Simulation summary

According to r²SCAN, Al substituting for Ni at the Σ5 (210)[001] symmetric tilt grain boundary in fluorite NiSi2 (substituting for Ni 1.6 Å from the boundary plane, one solute atom per 1.30 nm²) (remark: not checked against measurements) has a solute segregation energy, referenced to a substitutional site in bulk NiSi$_2$ (negative values favour segregation) of -0.21 eV.